Calculated properties

[LDA] CsH2I [Pmmn, #59], (001) biaxial strain, ε = +2.4%: average volume per atom = 28 Å³/atom
[r2SCAN] Zr4CdGa [I422]: average volume per atom = 21 Å³/atom
[r2SCAN] Ti2Mg [I4/mmm, #139]: average volume per atom = 19 Å³/atom
[r2SCAN] Cs3As2Cl9 [P-3m1, #164]: average volume per atom = 31 Å³/atom